Simulation summary

Q: What does GGA-PBEsol give for the band of the torsion of OH bonded to Si (one mode per cell) at the reacting site after the step O-H* + O-Hf(OH)3* → (O)2Hf(OH)2* + H2O (earlier: HfCl4 binds at O-H and loses Cl as HCl, then H2O replaces the grafted group's Cl with OH, releasing HCl (three times)) on amorphous SiO<sub>2</sub> with a surface OH density of 4.1 nm⁻² (slab model with a cell area of 1.5 nm²) (remark: not checked against measurements; one small patch, and a learned potential made the glass; the product may have lower forms)?
A: The I<sub>IR</sub> per cell (E ⊥ surface) is 20 km/mol.